Simulation summary

ZrTaNb₂ (P4/mmm) / DFT (LDA) / bulk elastic modulus 159 GPa
ordered HfSe₁.₂₅S₀.₇₅ (Pm) / r2SCAN+D3(BJ) / bulk elastic modulus 35 GPa
NbV3Mo2Si2 (Pmm2) / PET-OMat-S (machine-learned potential) / bulk elastic modulus 195 GPa
HfZrSe10 (Amm2) / SevenNet-l3i5+D3(BJ) (machine-learned potential) / bulk elastic modulus 27 GPa
Pb₂CdSn₂S₅ (R3̄m) / DFT-PBEsol / bulk elastic modulus 64 GPa
SrPdP (Amm2) / DFT-r2SCAN / bulk elastic modulus 81 GPa
CdZn₂Te₃ (Imm2) / DFT-PBEsol / bulk elastic modulus 47 GPa
MnHfAs2 (P-3m1) / PET-OMat-S (machine-learned potential) / bulk elastic modulus 73 GPa
PbCd2HgSe4 (I-42m) / SOGGA / bulk elastic modulus 47 GPa
AcLaTl2Te4 (P2/m) / DFT-PBEsol / bulk elastic modulus 32 GPa
SrAl2Ge2O8 (P-3) / DFT-PBEsol / bulk elastic modulus 88 GPa
Cs₂SnCl₂At₂ (I4/mmm) / PET-MAD-S 1.6 (machine-learned potential) / bulk elastic modulus 14 GPa
CaIrP (I4₁md) / SevenNet-l3i5 (machine-learned potential) / bulk elastic modulus 112 GPa
WNi₁₂Zn₃ (P4/mmm) / DFT-PBEsol / bulk elastic modulus 214 GPa
CsCaMnCl₆ (C2) / DFT-PBEsol / bulk elastic modulus 14 GPa
Rb₂Ga₂Se₃S (P1) / DFT-PBEsol / bulk elastic modulus 15 GPa
Fe₂Pd₆Cu (Fmmm) / PET-OMat-S (machine-learned potential) / bulk elastic modulus 148 GPa
Ba₂Co₃O₅ (Immm) / PET-OMat-S (machine-learned potential) / bulk elastic modulus 82 GPa
Ge₆SnSi₃C₆ (Pm) / PET-OMat-S+D3(BJ) (machine-learned potential) / bulk elastic modulus 140 GPa
Fe₂NiPt₄In (Fmmm) / MACE-MPA-0 (machine-learned potential) / bulk elastic modulus 187 GPa
MgLaNi₂P₂ (P3̄m1) / DFT-PBEsol / bulk elastic modulus 124 GPa
Fe₆GaGe (Fm3̄m) / PET-OMat-S (machine-learned potential) / bulk elastic modulus 140 GPa
NbW₂Al (Immm) / DFT-r2SCAN / bulk elastic modulus 222 GPa
Ba₂NH (barium nitride hydride) (P3̄m1) / PET-OMAD-S (machine-learned potential) / bulk elastic modulus 29 GPa